## freestanding SnO$_{2}$ thin film with (100) surfaces and 6 cation layers derived from the orthorhombic α-PbO$_{2}$-type structure (Pbcn), indices defined for lattice constants 4.7, 5.7, 5.2 Å, nothing adsorbed
r²SCAN+rVV10 results
remark: not checked against measurements; the k-mesh can miss a band edge
electron affinity measured from the bulk E$_{C}$ to the mean of the two surface vacuum levels: 6.83 eV

## free-standing (111) slab of polar orthorhombic (Pca21) ZrO$_{2}$ with 5 cation layers, polar axis ∥ c, double-sided H$_{2}$O adsorption at 2 per 46 Å² per face
r²SCAN+rVV10 results
remark: not checked against measurements; it may have no barrier to the lower form; sensitive to the arrangement of H; only metastable; the k-mesh can miss a band edge
E$_{vac}$ − E$_{CBM}$(bulk) at the positive polar face: 2.14 eV
E$_{ea}$ relative to the bulk conduction-band edge (negatively polarised face): 3.42 eV

## freestanding (001)-oriented film of θ-phase Al$_{2}$O$_{3}$ (C2/m, 6 cation layers thick), indexed on a 11.8 × 2.9 × 5.6 Å cell, 2×1 cell, with 1 × (O replaced by 2 F) on each face per 34 Å² cell
one-shot HSE06 on r²SCAN+rVV10 orbitals and geometries results
remark: not checked against measurements; the k-mesh can miss a band edge
electron affinity measured from the bulk E$_{C}$ to the mean of the two surface vacuum levels: 2.86 eV

## free-standing (011) slab of polar orthorhombic (Pca21) Hf$_{0.5}$Zr$_{0.5}$O$_{2}$ with 8 cation layers, polar axis c, Hf and Zr in alternate planes, in-plane lattice relaxed, with areas as cut, with 1 × (OH⁻ added on the positive face and H⁺ added on the negative face) per 37 Å² cell
one-shot HSE06 on r²SCAN+rVV10 orbitals and geometries results
remark: not checked against measurements; sensitive to the arrangement of H; the k-mesh can miss a band edge
E$_{vac}$ − E$_{CBM}$(bulk) at the positive polar face: 2.27 eV
E$_{ea}$ relative to the bulk conduction-band edge (negatively polarised face): 1.27 eV

## a free-standing (11-20) film of 7 cation layers cut from wurtzite (P63mc) GaN, bare
r²SCAN+rVV10 results
remark: not checked against measurements; the k-mesh can miss a band edge
electron affinity measured from the bulk E$_{C}$ to the mean of the two surface vacuum levels: 3.83 eV

## a free-standing (110) film of 8 cation layers cut from polar orthorhombic (Pca21) HfO2, polar axis c, with 3 HCl taken up on each face per 36 Å² cell
r²SCAN+rVV10 results
remark: not checked against measurements; some molecules are loosely bound and turn easily; sensitive to the arrangement of H; the k-mesh can miss a band edge
electron affinity from the bulk band edge for the surface with the higher vacuum level: 3.69 eV
electron affinity (EA) based on the bulk conduction band edge, on the side where the vacuum level is lower: 3.52 eV

## a free-standing (100) film of 8 cation layers cut from anatase (I41/amd) TiO2, at +2% biaxial strain, bare
one-shot HSE06 on r²SCAN+rVV10 orbitals and geometries results
remark: not checked against measurements; one-shot gaps come out too wide in this compound; the k-mesh can miss a band edge
EA (average of both surfaces): 3.92 eV
computed energy band gap (counting any surface states): 4.2 eV

## freestanding (0001)-oriented film of wurtzite AlN (P63mc, 4 cation layers thick), 2×2 cell, adsorbates: OH⁻ (positive face) and H⁺ (negative face), coverage 3 per 33 Å² on each face
one-shot HSE06 on r²SCAN+rVV10 orbitals and geometries results
remark: not checked against measurements; sensitive to the arrangement of H; the k-mesh can miss a band edge
E$_{vac}$ − E$_{CBM}$(bulk) at the positive polar face: 0.71 eV
E$_{ea}$ relative to the bulk conduction-band edge (negatively polarised face): -0.53 eV

## c-CeO$_{2}$(100) (fluorite, Fm-3m, free-standing slab, 6 cation layers), H$_{2}$O adsorbed on both faces, 2 per 29 Å² on each
r²SCAN+rVV10 results
remark: not checked against measurements; sensitive to the arrangement of H; the k-mesh can miss a band edge
electron affinity measured from the bulk E$_{C}$ to the mean of the two surface vacuum levels: 4.10 eV